Measurements on MgTe (P63mc) find a density of 3.86 g/cm³ (wurtzite, calculated density). Measurements on MgTe (phase not stated) find a cohesive energy of 132 kcal/mol (four-coordinate structure). r2SCAN+rVV10 gives wurtzite MgTe [P63mc] a ρ of 3.77 g/cm^3, a signed distance to the hull of all other phases (positive above) of -493 meV atom⁻¹ and an atomization energy per atom of 3.19 eV/atom.
r2SCAN+rVV10 gives hexagonal hafnium mercury carbide (Hf2HgC) [P6_3/mmc] a ρ of 13.90 g/cm^3, a signed distance to the hull of all other phases (positive above) of -107 meV atom⁻¹, an atomization energy per atom of 6.20 eV/atom and a Fermi-level density of states of 0.35 per eV per atom.
r2SCAN predicts that tetragonal AgTaF6 (silver hexafluorotantalate) [P4_2/mcm] has a ρ of 5.69 g/cm^3, a signed distance to the hull of all other phases (positive above) of -41 meV atom⁻¹ and an atomization energy per atom of 4.98 eV/atom.
r2SCAN+rVV10 predicts that trigonal TlGeS [P-3m1] has a ρ of 6.24 g/cm^3, a signed distance to the hull of all other phases (positive above) of 89 meV atom⁻¹ and an atomization energy per atom of 3.45 eV/atom.